{"formula": "Ba₂TaSnO₆", "sg": "Fm3̄m, #225", "xc": "WC", "remark": "doubtful: the cell and its end members may not have kept one structure", "energy of mixing ΔE_mix (reference states: BaSnO₃ and BaTaO₃, both in space group Pm3̄m) [meV atom⁻¹]": 24.14}